bare Pd(111) following hydrogen adsorption, 1.3 × 10¹⁴ cm⁻² H added (0.79 nm² cell) was studied in r2SCAN+rVV10 (remark: from a provisional projection; its electronic state is in doubt; r2SCAN+rVV10's magnetism here may be an artefact), where its pre-modification mean ICOHP of the Pd-Pd back bonds that survive, at surface Pd that becomes bonded to 1 added H equals -0.91 eV and its average back-bond ICOHP to Pd after surface modification (unbroken bonds, surface Pd with 1 added H) equals -0.83 eV.